| crystal | space group | theory | result |
|---|---|---|---|
| Sn4S5 | I4/m | r²SCAN | heat of formation -0.38 eV/atom |
| MnNb3S6 | P6322 | r²SCAN+rVV10 | heat of formation -1.34 eV/atom |
| trigonal ZrTa2C3 | P-3m1 | r²SCAN | modulus of rigidity (G) 216 GPa; Young modulus 523 GPa |
| orthorhombic CdZn4S5(100) surface | Imm2 | r²SCAN | surface formation energy 0.51 J/m² |